Task: estimate the PET-MAD-S 1.6 (machine-learned potential) result for Lu4Se5S [P-1, no. 2].
Answer: softest optical mode frequency at q = 0 (negative if unstable) 61.48 cm⁻¹

Q: What does r2SCAN+SOC give for V4NbHf [F-43m, no. 216]?
A: The mean atomic volume is 16 Å3/atom.

Q: What does DFT-PBEsol give for Rh2ZrSr [P4/mmm, no. 123]?
A: The mean density of states in a window of roughly ±0.2 eV centred on EF is 0.436 states/eV per atom, the average Fermi velocity is 4.728 10⁵ m/s, the arithmetic mean of the Voigt and Reuss shear moduli is 39.22 GPa, the isotropic Young's modulus in the Voigt–Reuss–Hill (VRH) scheme is 104.3 GPa, the elastic tensor component C11 is 169.3 GPa and the elastic tensor component C12 is 76.84 GPa.

Q: What does DFT-r2SCAN give for Mo4Cu3Pt [Fmm2] (on the lattice of Mo4Ir3Pt)?
A: The avg. NN distance rNN is 2.661 Å and the avg. NN distance at the Cu site (12 neighbors) is 2.753 Å.

Task: estimate the DFT (LDA) result for Cu4PtAg [F-43m, no. 216].
Answer: formation energy per atom 0.0 eV/atom

Task: estimate the r2SCAN-L result for Pt2TiS2Se4 [P3m1, no. 156] (remark: doubtful: it includes the strain energy of another functional's geometry).
Answer: formation energy per atom -0.7 eV/atom

Task: estimate the rev-vdW-DF2 result for CoMo2B2 [Immm, no. 71] ((001) biaxial strain, ε∥ = +1%, ε⊥ = 0).
Answer: mean density of states in a window of roughly ±0.2 eV centred on EF 0.546 states/eV per atom

Q: What does EAM (force field) give for Ag3Ti5 [P-4m2, no. 115]?
A: The mean atomic volume is 18 Å3/atom.

Q: What does Stillinger-Weber (force field) give for Zn3CdS3Te [P3m1, no. 156] (ε_[1-100] = -1.5%, uniaxial) (remark: without LO-TO splitting)?
A: The highest optical phonon frequency at Γ is 445 cm⁻¹.

Q: What does GW (G₀W₀@r2SCAN) give for TlScLi2S2Se2 [P1, no. 1] (ε_[010] = -2.25%, uniaxial)?
A: The calculated VBM–CBM gap is 3.0 eV.

Q: What does evGW0@r2SCAN give for MgCd3Se3Te [P3m1] (on the lattice of MgZn3Se3Te)?
A: The calculated direct band gap is 1.692 eV.

Q: What does optB88-vdW give for NiSi2 [Fm-3m] (+3% uniaxial strain along [110]) (remark: without LO-TO splitting)?
A: The highest optical phonon frequency at Γ is 319 cm⁻¹.

Task: estimate the SCAN result for NaBeAs [P-6m2] (remark: doubtful: it includes the strain energy of another functional's geometry).
Answer: formation energy per atom -0.5 eV/atom

Q: What does r2SCAN+rVV10 give for Zr3TiP2S4 [Pm]?
A: The mean density of states in a window of roughly ±0.2 eV centred on EF is 0.426 states/eV per atom.

Q: What does MACE-MPA-0 (machine-learned potential) give for Au2CsCl2I [P2_1/m, no. 11]?
A: The softest optical mode frequency at q = 0 (negative if unstable) is -57.04 cm⁻¹.

Task: estimate the DFT-PBEsol result for MoLiCl6 [R-3, no. 148].
Answer: mean atomic volume 22 Å3/atom

Task: estimate the DFT-PBEsol result for Cu2CoCa [R3m, no. 160].
Answer: mean atomic volume 17 Å3/atom

Task: estimate the DFT-PBEsol result for SnMn5 [Cmmm, no. 65] (at the lattice parameters of Mn5Ge).
Answer: mean density of states in a window of roughly ±0.2 eV centred on EF 0.983 states/eV per atom, spin polarisation in the vicinity of the Fermi level 6.17 % and maximum local spin moment 2.538 μ_B

Q: What does DFT (LDA) give for NbV3C2N2 [Pmm2, no. 25]?
A: The mean density of states in a window of roughly ±0.2 eV centred on EF is 0.706 states/eV per atom and the maximum local spin moment is 0.001 μ_B.

Task: estimate the DFT-r2SCAN result for TaHf2N2 [R-3m, no. 166].
Answer: ρ(300 K) 44 uOhm cm

Q: What does BEEF-vdW give for AuYSi [P6_3mc, no. 186]?
A: The formation energy per atom is -0.8 eV/atom.

Task: estimate the DFT-PBEsol result for half-Heusler NiYSb (-2.4% (001) biaxial strain).
Answer: ρ_calc 7.527 g/cm^3, avg. NN distance rNN 2.683 Å, distance from yttrium to the closest atom in its first coordination shell 2.683 Å, first-shell Y bond distance (max.) 2.683 Å and out-of-plane strain normal to (001) 1.201 %

Task: estimate the EAM (force field) result for ZrPd2Au [I4/mmm] (at 10 GPa) (remark: without LO-TO splitting).
Answer: highest optical phonon frequency at Γ 222 cm⁻¹

Task: estimate the PBEsol+SOC result for corundum-type V2O3 [R-3c, no. 167] (-3.6% (10-10) biaxial strain).
Answer: total magnetic moment per atom 0.5 μB per atom